DFT results

With PBEsol, we obtain for K2TeSe3 (#9) (lattice parameters set to K2TeS3 values) an ε(0) of 10.6. With r2SCAN, we obtain for Ca2Rh3Mg (R-3m) an electronic DOS in a window of about ±0.2 eV centered on the Fermi energy of 0.664 states/eV per atom. Calculations on Cd2Zn3SSe4 (#160) ((11-20) plane strained biaxially by -4.5%, remaining dimensions unchanged) with r2SCAN yield a wavenumber of the lowest-lying optical phonon at the Brillouin zone centre (negative if imaginary) of 18.77 cm^-1. With PBEsol, we obtain for Cd4SnSe3Te2 (#160) (lattice parameters set to Pb4SnSe3Te2 values) (remark: doubtful: a control may not isolate what it is meant to, or may not be quite as described) a wavenumber of the lowest-lying optical phonon at the Brillouin zone centre (negative if imaginary) of -38.40 cm^-1. With r2SCAN, we obtain for TiAuZn4 (#191) (lattice parameters set to ZrAuZn4 values) a ρab (phonon-limited, 300 K) of 38.30 μΩ cm, a c-axis resistivity due to electron-phonon scattering at room temperature of 23.61 μΩ cm, an electron-phonon coupling strength λ of 0.566 and an electron mean free path at room temperature of 4.067 nm. With r2SCAN, we obtain for ZrO (#189) (lattice parameters set to TiO values) (remark: doubtful) a room-temperature resistivity of 11.0 μΩ cm. With PBEsol+DMFT, we obtain for YMoC2 (#194) a largest local d moment surviving at long times in the paramagnet of 0.071 Bohr magnetons, a max. instantaneous d moment of 1.722 Bohr magnetons and a quasiparticle mass enhancement of 1.046. With PBEsol, we obtain for MnFe2Si (Fm-3m) (+0.75% uniaxial strain along [001]) a wavenumber of the lowest-lying optical phonon at the Brillouin zone centre (negative if imaginary) of 248.1 cm^-1. Calculations on Cu2ZrSe3 (#12) with r2SCAN+D3(BJ) yield a mean atomic volume of 20.6 Å^3/atom. Calculations on Mg4ZnS3Se2 (R3m) (-1% biaxial strain in the (0001) plane) with HSE06 yield a calculated lowest direct bandgap of 3.275 eV. Calculations on Y2Se3 (#12) with PBEsol yield a calculated band gap of 1.03 eV. Calculations on Cu2AgNi3O6 (C2/m) with LDA yield a total magnetic moment per atom of 0.17 μB/atom. With PBEsol, we obtain for HfZrZnIn (#99) (lattice parameters set to HfTiZnIn values) an electronic DOS in a window of about ±0.2 eV centered on the Fermi energy of 0.742 states/eV per atom and a mean magnitude of the group velocity on the Fermi surface of 3.370 10⁵ m/s. Calculations on V5Ge (#65) with revTPSS yield a calculated band gap of 0.00 eV. Experimentally, unstrained Mn2B (phase not stated) has a band gap of 0 eV (a metal, no gap). With PBEsol, we obtain for Mn2B (#140) (ε_biax = +1% in the (100) plane) a calculated band gap of 0.00 eV. Calculations on Sb4Se4I3Cl (#8) with HSE06+D3(BJ) yield a calculated band gap of 0.90 eV. With PBEsol, we obtain for SrLaO4 (Cm) (+1.5% biaxial strain in the (100) plane) (remark: without LO-TO splitting) an ω_max(Γ) of 1019 cm^-1. With LDA, we obtain for In3Al2P2Sb3 (#160) a mean atomic volume of 27.9 Å^3/atom. Calculations on InAsS3 (#12) (lattice parameters set to InSbS3 values) with sX-LDA yield a calculated band gap of 1.27 eV. With DD-RSH-CAM, we obtain for NaLiZrSe3 (#12) (ε_biax = -0.8% in the (001) plane) a calculated band gap of 2.13 eV. With r2SCAN+D3(BJ), we obtain for Sr4OSe3 (#47) a calculated band gap of 2.21 eV. Calculations on BaNiO3 (P63mc) (+2% biaxial strain in the (0001) plane, other dimensions held) with PBEsol yield a wavenumber of the lowest-lying optical phonon at the Brillouin zone centre (negative if imaginary) of 55.29 cm^-1. With optB86b-vdW, we obtain for Rb2LaScS4 (#164) an electron effective mass m* of 0.80 m₀. With rSCAN, we obtain for Sc2ZnSb (#38) (remark: doubtful: it includes the strain energy of another functional's geometry) an enthalpy of formation of -0.70 eV atom⁻¹.